{"compound": "Pb6S2SeTe3", "space_group": "C2/m", "system": "(010) surface, 6.6 Å film", "method": "HSE06", "electron affinity [eV]": 4.27}
{"compound": "orthorhombic Ag4Cl6LiNa", "space_group": "Cmmm, #65", "method": "MS-PBEl", "hole mass (harmonic mean over directions) [m_e]": 0.855}